non-crystalline InGaZnO4, Zn atom (neighbours O at 1.92, 2.00 and 2.08 Å; H at 1.69 Å; nearest metal Ga at 2.99 Å; 1.69 Å from the defect) at an O vacancy holding two H (charge 0; as two H on metals; the missing O was bonded to 1 Ga and 2 Zn; nearest metals Zn at 1.5 Å, Zn at 2.7 Å, Zn at 2.8 Å, Zn at 3.5 Å and Ga at 3.5 Å) by DFT (r2SCAN) (remark: not checked against measurements; a learned potential made the glass; the structure isn't a minimum in HSE06; includes a lasting rearrangement of the glass; with the core hole its sign may differ) => initial-state zinc 1s core-electron binding energy minus its mean value in the film without defects 0.45 eV, Zn 1s binding energy shift without final-state effects, relative to the same atom in the absence of the defect 0.01 eV
non-crystalline Ga-Zn oxide of metal composition Ga:Zn = 1:2, Zn atom (bonded to 4 O; 2.84 Å from the defect) at interstitial H (charge -1; as H on metal; nearest metals Zn at 1.6 Å, Zn at 1.8 Å, Zn at 2.8 Å, Zn at 3.2 Å and Ga at 3.3 Å) by DFT (r2SCAN) (remark: not checked against measurements; a learned potential made the glass; usually not the lowest form at this charge; includes a lasting rearrangement of the glass; without the cell's charged background, about 0.2 eV higher per unit of positive charge; with the core hole its sign may differ) => initial-state zinc 1s core-electron binding energy minus its mean value in the film without defects 0.23 eV, Zn 1s binding energy shift without final-state effects, relative to the same atom in the absence of the defect 0.12 eV
amorphous In-Ga-Zn oxide (In:Ga:Zn = 1:1:4), Zn atom (bonded to 3 O; 3.88 Å from the defect) at an O vacancy holding two H (charge 0; as two H on metals; the missing O was bonded to 1 In and 3 Zn; nearest metals Zn at 1.9 Å, Zn at 2.1 Å, Zn at 2.3 Å, In at 2.6 Å and Zn at 3.1 Å) by DFT (r2SCAN) (remark: not checked against measurements; a learned potential made the glass; with the core hole its sign may differ) => initial-state zinc 1s core-electron binding energy minus its mean value in the film without defects 0.94 eV, Zn 1s binding energy shift without final-state effects, relative to the same atom in the absence of the defect 0.06 eV
amorphous In-Zn oxide (In:Zn = 1:3), Zn atom (bonded to 4 O; 2.56 Å from the defect) at interstitial H (charge -1; as a hydroxyl; nearest metals In at 2.4 Å, Zn at 2.5 Å, Zn at 2.6 Å, Zn at 2.8 Å and Zn at 2.9 Å) by DFT (r2SCAN) (remark: not checked against measurements; a learned potential made the glass; it may ionize in a larger cell; metals trap two of the electrons, and in HSE06 such forms are almost never as stable as charge +1; includes a lasting rearrangement of the glass; without the cell's charged background, about 0.2 eV higher per unit of positive charge; with the core hole its sign may differ) => initial-state zinc 1s core-electron binding energy minus its mean value in the film without defects 0.04 eV, Zn 1s binding energy shift without final-state effects, relative to the same atom in the absence of the defect -0.50 eV